adsorbate-free Rh (111) facet, surface Rh atom (bonded to 9 Rh, and to C of the adsorbate; 0.1 Å above the adsorbate-free surface's top heavy atom; one of 2 alike) beside reacted Cr(CO)6 (split into C4CrO4 (on Rh) and 2 × CO (on Rh)), areal coverage of 1.01 per square nanometer by r2SCAN+rVV10 (remark: other products may be lower) -> Rh-Rh bond length (min) 2.66 Å, longest Rh–Rh bond length 2.72 Å, interatomic distance of the Rh-C bond (substrate to adsorbate) 2.06 Å